First-principles data

* MgP₄O₁₁ (magnesium ultraphosphate) (#14): r2SCAN ε∞ 2.35, ionic contribution to the dielectric constant 2.40, refractive index (RI) 1.53, refractive index anisotropy (Δn) 0.034, electronic zero-frequency reflectivity R(0) 0.044, electronic dipole polarizability 15.4 Å³ per formula unit
* Mg₄SnSi (#166): r2SCAN ε∞ 14.0, ionic contribution to the dielectric constant 7.27, refractive index (RI) 3.74, refractive index anisotropy (Δn) 0.014, electronic zero-frequency reflectivity R(0) 0.335, electronic dipole polarizability 27.3 Å³ per formula unit
* InSeF (C2/m): r2SCAN and r2SCAN+rVV10 ε∞ 5.00, ionic contribution to the dielectric constant 7.82, refractive index (RI) 2.24, refractive index anisotropy (Δn) 0.352, electronic zero-frequency reflectivity R(0) 0.146, electronic dipole polarizability 8.64 Å³ per formula unit
* BaScSe₂F (#123): r2SCAN ε∞ 6.10, ionic contribution to the dielectric constant 16.2, refractive index (RI) 2.47, refractive index anisotropy (Δn) 0.516, electronic zero-frequency reflectivity R(0) 0.179, electronic dipole polarizability 18.0 Å³ per formula unit